Calculated properties

## tetragonal GaAu$_{3}$BaS$_{4}$ (space group P4/nmm, no. 129)
DFT (r2SCAN) results
theoretical bandgap energy: 0.36 eV

## triclinic Zr$_{3}$B$_{2}$P$_{8}$O$_{24}$F$_{10}$ (space group P$\bar{1}$, no. 2)
r2SCAN+rVV10 results
magnetization M: 0.00 μB/atom

## rhombohedral Nb$_{3}$TiO$_{6}$ (space group R$\bar{3}$, no. 148)
r2SCAN+U+rVV10 results
magnetization M: 0.00 μB/atom

## cubic Ru$_{4}$Cu$_{3}$O$_{12}$ (space group Im$\bar{3}$, no. 204)
r2SCAN+U results
bulk modulus B: 236 GPa

## trigonal HfZn$_{3}$S$_{5}$ (space group P3m1, no. 156)
r2SCAN+rVV10 results
volume: 20.5 Å^3/atom

## CuIn4O3(OH)9 (space group P1), (010) surface
r2SCAN+rVV10 results
γ$_{surf}$: 0.92 J/m^2

## HfTaCr4 (space group F-43m)
DFT (r2SCAN) results
ΔE$_{f}$: 0.06 eV atom⁻¹

## monoclinic BaSiAs$_{2}$S$_{6}$ (space group C2, no. 5), spin-restricted
DFT (r2SCAN) results
ΔE$_{f}$: -0.83 eV atom⁻¹